At the DFT (LDA) level, an atomically thin sheet of MoS<sub>2</sub> (uniaxially strained in-plane by -0.8%, normal to a shortest lattice vector) (remark: without LO-TO splitting) shows a highest-frequency Γ mode without LO–TO splitting of 480 cm-1. At the DFT-PBE level, hexagonal IrCu in No. 187 (remark: without LO-TO splitting) shows a highest-frequency Γ mode without LO–TO splitting of 232 cm-1. According to DFT (LDA), trigonal ordered In<sub>0.5</sub>Ga<sub>0.5</sub>Sb in No. 156 (remark: without LO-TO splitting) has a highest-frequency Γ mode without LO–TO splitting of 215 cm-1. At the DFT-PBEsol level, tetragonal HfSnO<sub>4</sub> in No. 113 (remark: without LO-TO splitting) shows a highest-frequency Γ mode without LO–TO splitting of 770 cm-1.